Ca2MnRh2 in Immm
functional: DFT-r2SCAN
formation energy: -0.41 eV per atom

Al14Ta in P4_2/mnm
functional: DFT-r2SCAN
states at the Fermi level per eV per atom of its element (Ta 5d): 0.68
states at the Fermi level per eV per atom of its element (Al 3p): 0.23

I6PbTl4 in Pbam
functional: r2SCAN+rVV10
field gradient Vzz (Pb): -4.52 ×10²¹ V/m²
field gradient's asymmetry (Pb): 0.23

B2O6PmSc in R-3
functional: DFT-r2SCAN
electron density of states mass: 3.3 m_e
effective density of conduction states at 300 K: 1.5e+20 per cm³
distance to the next conduction band: 0.35 eV
hole mass: 1.9 m_e
hole density of states mass: 4.2 m_e
effective density of valence states at 300 K: 2.2e+20 per cm³